Q: What does RPBE give for O diffusion along the Σ13 (510)[001] STGB in bcc Mo (remark: the same calculation in r2SCAN missed its lab check; the path in the bulk is nearly flat, and its top is unsure)?
A: The change in diffusion activation energy from bulk to boundary (direction of lowest activation energy) is 0.48 eV.